First-principles data

r2SCAN+U shifted to the HSE06 gap run on CrGdSrO4 (space group I4mm, No. 107) finished: refractive index at long wavelengths = 2.06, electronic permittivity = 4.26, refractive index at 589 nm = 2.11, birefringence at long wavelengths = 0.043, birefringence at 589 nm = 0.044, Abbe number = 35